DFT-HSE06 run on beta-Si₃N₄, Si self-interstitial (Siᵢ), net spin 0 μB at charge -2 and 1 μB at charge -3 (remark: such barriers missed their lab check, and real ones can be far lower) finished: Marcus-theory energy barrier to electron capture, initial charge -2 = 0.09 eV, Marcus-theory energy barrier to hole capture, initial charge -3 = 1.73 eV
HISS run on monoclinic HfO₂, substitutional vanadium on the Hf site, net spin 1 μB at charge 0 and 2 μB at charge -1 (remark: such barriers missed their lab check, and real ones can be far lower) finished: Marcus-theory energy barrier to electron capture, initial charge 0 = 1.52 eV
DD-r2SCAN run on diamond cubic Si [Fd-3m], Au on Si's site next to interstitial H, net spin 1 μB at charge +1 and 2 μB at charge 0 (remark: the spin is unsure; such barriers missed their lab check, and real ones can be far lower) finished: Marcus-theory energy barrier to electron capture, initial charge +1 = 2.37 eV, Marcus-theory energy barrier to hole capture, initial charge 0 = 0.04 eV
DFT-r2SCAN run on GaN, substitutional Hg on the Ga site (HgGa), net spin 2 μB at charge +1 and 1 μB at charge 0 (remark: one charge would lose its carrier to a band; the carrier changes its orbital on the way; from an extrapolated curve; such barriers missed their lab check, and real ones can be far lower) finished: Marcus-theory energy barrier to hole capture, initial charge 0 = 0.07 eV
DFT-r2SCAN run on beta-Ga2O3 [C2/m], interstitial N, net spin 2 μB at charge +1 and 1 μB at charge 0, in a metastable form at charge +1 (remark: the host also self-traps holes; such barriers missed their lab check, and real ones can be far lower) finished: Marcus-theory energy barrier to hole capture, initial charge 0 = 0.00 eV
DFT-HSE06 run on 4H-SiC [P63mc], interstitial B, net spin 0 μB at charge +3 and 1 μB at charge +2, in a metastable form at charge +3 (remark: such barriers missed their lab check, and real ones can be far lower) finished: Marcus-theory energy barrier to electron capture, initial charge +3 = 1.74 eV, hole capture barrier Eb (classical, CCD, initial charge state q = +2) = 0.03 eV, Marcus-theory energy barrier to hole capture, initial charge +2 = 0.04 eV